DFT results

NaCo4As12 (Im-3) was studied in r²SCAN, where its ΔEf equals -0.3 eV atom⁻¹.
Within r²SCAN, YPo (No. 225) is found to have a ΔEf of -1.1 eV atom⁻¹.
Within r²SCAN, Ba2SrWO6 (Fm-3m) is found to have a ΔEf of -3.0 eV atom⁻¹.
LiAg2Cl3 (Cmc21) was studied in r²SCAN, where its ΔEf equals -1.1 eV atom⁻¹.
calcium molybdenum oxide (CaMo2O4) (No. 227) was studied in r²SCAN+U+rVV10, where its ΔEf equals -2.4 eV atom⁻¹.
BeZnGe2N4 (No. 82) was studied in r²SCAN, where its ΔEf equals -0.5 eV atom⁻¹.
magnesium zinc telluride (MgZnTe2) (No. 31) was studied in r²SCAN+rVV10, where its ΔEf equals -0.8 eV atom⁻¹.
W7Mo intermetallic (No. 166) was studied in r²SCAN, where its ΔEf equals 0.0 eV atom⁻¹.
Zr6Pd7Al16 (Fm-3m) was studied in r²SCAN, where its ΔEf equals -0.8 eV atom⁻¹.
Within r²SCAN+rVV10, VZnAs2S6 (No. 5) is found to have a ΔEf of -0.4 eV atom⁻¹.
Cu3Ru4O12 (Im-3) was studied in r²SCAN, where its ΔEf equals -1.0 eV atom⁻¹.
Bi2OSe2 (P4/nmm) was studied in r²SCAN+rVV10, where its ΔEf equals -0.7 eV atom⁻¹.